First-principles data

r²SCAN + SOC + Boltzmann transport with a constant mean free path predicts that Hf2CuGe4 (Cmcm) (r2SCAN structure, axes c < a < b) (remark: the same calculation in r2SCAN missed its lab check; a component's sign depends on the scattering that is assumed; so anisotropic that a polycrystal's value can lie far from the mean) has an ordinary Hall coefficient R_0 at 295 K in a weak field parallel to a (negative for electron-like carriers) of 11.0 ×10⁻¹⁰ m³/C, an ordinary Hall effect (OHE) coefficient in a weak b-axis magnetic field at 295 K (negative for electrons) of 2.11 ×10⁻¹⁰ m³/C, a low-field ordinary Hall coefficient R_H at 295 K for B ∥ c of 12.4 ×10⁻¹⁰ m³/C and a directionally averaged low-field Hall coefficient R_0 at T = 295 K of 8.49 ×10⁻¹⁰ m³/C.
r²SCAN + Boltzmann transport with electron-phonon scattering predicts that cubic magnesium silver antimonide (F4̄3m) (remark: this method missed its lab check on Hall coefficients for a constant mean free path; without dispersion, so weakly bound layers or chains may lie too far apart; the functionals disagree on the Hall coefficient's sign) has an ordinary Hall coefficient R_0 in the weak-field limit at 295 K (negative for electron-like carriers) of 2.31 ×10⁻¹⁰ m³/C and a phonon-limited Hall mobility μ_H at 295 K of 6.9 cm2/V·s.
r²SCAN + SOC + Boltzmann transport with a constant mean free path gives PdBi (P63/mmc) (r2SCAN structure) (remark: the same calculation in r2SCAN missed its lab check) an ordinary Hall coefficient R_0 at 295 K in a weak field parallel to a (negative for electron-like carriers) of -1.72 ×10⁻¹⁰ m³/C, a low-field ordinary Hall coefficient R_H at 295 K for B ∥ c of -3.10 ×10⁻¹⁰ m³/C and a directionally averaged low-field Hall coefficient R_0 at T = 295 K of -2.18 ×10⁻¹⁰ m³/C.
r²SCAN + SOC + Boltzmann transport with a constant relaxation time predicts that orthorhombic PtLu₂ (Pnma) (r2SCAN-relaxed structure, b < a < c) (remark: the same calculation in r2SCAN missed its lab check on Hall coefficients for a constant mean free path; a component's sign depends on the scattering that is assumed; so anisotropic that a polycrystal's value can lie far from the mean) has an ordinary Hall coefficient R_0 at 295 K in a weak field parallel to a (negative for electron-like carriers) of 0.365 ×10⁻¹⁰ m³/C, an ordinary Hall effect (OHE) coefficient in a weak b-axis magnetic field at 295 K (negative for electrons) of -5.79 ×10⁻¹⁰ m³/C, a low-field ordinary Hall coefficient R_H at 295 K for B ∥ c of -1.31 ×10⁻¹⁰ m³/C and a directionally averaged low-field Hall coefficient R_0 at T = 295 K of -2.25 ×10⁻¹⁰ m³/C.
HSE06 + Boltzmann transport with a constant relaxation time predicts that L12 Rh₃Ta (after r2SCAN structural relaxation) (remark: the same calculation in r2SCAN missed its lab check on Hall coefficients for a constant mean free path) has an ordinary Hall coefficient R_0 in the weak-field limit at 295 K (negative for electron-like carriers) of 3.20 ×10⁻¹⁰ m³/C.
HSE06 + Boltzmann transport with a constant mean free path predicts that Re3P4 (C2/m) (r2SCAN structure, axes b < c < a) (remark: the same calculation in r2SCAN missed its lab check; the mean Hall coefficient's sign depends on the scattering that is assumed; so anisotropic that a polycrystal's value can lie far from the mean) has a directionally averaged low-field Hall coefficient R_0 at T = 295 K of 0.840 ×10⁻¹⁰ m³/C.
PBEsol + Boltzmann transport with a constant relaxation time predicts that cubic bismuth iridate (Fd3̄m) (after r2SCAN structural relaxation) (remark: the same calculation in r2SCAN missed its lab check on Hall coefficients for a constant mean free path) has an ordinary Hall coefficient R_0 in the weak-field limit at 295 K (negative for electron-like carriers) of 2.92 ×10⁻¹⁰ m³/C.
r²SCAN + Boltzmann transport with a constant mean free path gives hexagonal Pt₂B (P6₃/mmc) (after r2SCAN structural relaxation) (remark: this method missed its lab check; the lattice has imaginary phonons at 295 K in one or more functionals) an ordinary Hall coefficient R_0 at 295 K in a weak field parallel to a (negative for electron-like carriers) of 1.33 ×10⁻¹⁰ m³/C, a low-field ordinary Hall coefficient R_H at 295 K for B ∥ c of 0.758 ×10⁻¹⁰ m³/C and a directionally averaged low-field Hall coefficient R_0 at T = 295 K of 1.14 ×10⁻¹⁰ m³/C.
PBEsol + Boltzmann transport with a constant mean free path predicts that rock salt scandium antimonide (Fm3̄m) (after r2SCAN structural relaxation) (remark: the same calculation in r2SCAN missed its lab check; without dispersion, so weakly bound layers or chains may lie too far apart; the mean Hall coefficient's sign depends on the scattering that is assumed) has an ordinary Hall coefficient R_0 in the weak-field limit at 295 K (negative for electron-like carriers) of -4.50 ×10⁻¹⁰ m³/C.
PBEsol + Boltzmann transport with a constant relaxation time gives RbTe2O6 (Fd-3m) (r2SCAN structure) (remark: the same calculation in r2SCAN missed its lab check on Hall coefficients for a constant mean free path; the mean Hall coefficient's sign depends on the scattering that is assumed) an ordinary Hall coefficient R_0 in the weak-field limit at 295 K (negative for electron-like carriers) of -19.8 ×10⁻¹⁰ m³/C.
HSE06 + Boltzmann transport with a constant relaxation time predicts that Heusler SnHfNi₂ (after r2SCAN structural relaxation) (remark: the same calculation in r2SCAN missed its lab check on Hall coefficients for a constant mean free path) has an ordinary Hall coefficient R_0 in the weak-field limit at 295 K (negative for electron-like carriers) of 2.56 ×10⁻¹⁰ m³/C.
r²SCAN + Boltzmann transport with a constant relaxation time gives orthorhombic PdBaSb₂ (Cmcm) (r2SCAN-optimized geometry with lattice parameters a < c < b) (remark: this method missed its lab check on Hall coefficients for a constant mean free path; without dispersion, so weakly bound layers or chains may lie too far apart; so anisotropic that a polycrystal's value can lie far from the mean) an ordinary Hall coefficient R_0 at 295 K in a weak field parallel to a (negative for electron-like carriers) of -6.15 ×10⁻¹⁰ m³/C, an ordinary Hall effect (OHE) coefficient in a weak b-axis magnetic field at 295 K (negative for electrons) of 2.27 ×10⁻¹⁰ m³/C, a low-field ordinary Hall coefficient R_H at 295 K for B ∥ c of 10.4 ×10⁻¹⁰ m³/C and a directionally averaged low-field Hall coefficient R_0 at T = 295 K of 2.17 ×10⁻¹⁰ m³/C.
PBEsol + Boltzmann transport with a constant relaxation time gives niobium indium carbide MAX phase (P6₃/mmc) (after r2SCAN structural relaxation) (remark: the same calculation in r2SCAN missed its lab check on Hall coefficients for a constant mean free path) an ordinary Hall coefficient R_0 at 295 K in a weak field parallel to a (negative for electron-like carriers) of -4.27 ×10⁻¹⁰ m³/C, a low-field ordinary Hall coefficient R_H at 295 K for B ∥ c of -0.289 ×10⁻¹⁰ m³/C and a directionally averaged low-field Hall coefficient R_0 at T = 295 K of -2.94 ×10⁻¹⁰ m³/C.
LAK + Boltzmann transport with a constant mean free path gives orthorhombic RuNbB (Pmma) (r²SCAN geometry, b < c < a setting) (remark: the same calculation in r2SCAN missed its lab check; a component's sign depends on the scattering that is assumed; so anisotropic that a polycrystal's value can lie far from the mean) an ordinary Hall coefficient R_0 at 295 K in a weak field parallel to a (negative for electron-like carriers) of -0.457 ×10⁻¹⁰ m³/C, an ordinary Hall effect (OHE) coefficient in a weak b-axis magnetic field at 295 K (negative for electrons) of -10.9 ×10⁻¹⁰ m³/C, a low-field ordinary Hall coefficient R_H at 295 K for B ∥ c of -3.68 ×10⁻¹⁰ m³/C and a directionally averaged low-field Hall coefficient R_0 at T = 295 K of -5.00 ×10⁻¹⁰ m³/C.
r²SCAN + Boltzmann transport with a constant relaxation time predicts that hexagonal Cs₇O (P6̄m2) (after r2SCAN structural relaxation) (remark: this method missed its lab check on Hall coefficients for a constant mean free path) has an ordinary Hall coefficient R_0 at 295 K in a weak field parallel to a (negative for electron-like carriers) of -19.8 ×10⁻¹⁰ m³/C, a low-field ordinary Hall coefficient R_H at 295 K for B ∥ c of -9.89 ×10⁻¹⁰ m³/C and a directionally averaged low-field Hall coefficient R_0 at T = 295 K of -16.5 ×10⁻¹⁰ m³/C.
r²SCAN + SOC + Boltzmann transport with a constant mean free path predicts that cubic InPdLi₂ (F4̄3m) (after r2SCAN structural relaxation) (remark: the same calculation in r2SCAN missed its lab check; the mean Hall coefficient's sign depends on the scattering that is assumed) has an ordinary Hall coefficient R_0 in the weak-field limit at 295 K (negative for electron-like carriers) of -0.060 ×10⁻¹⁰ m³/C.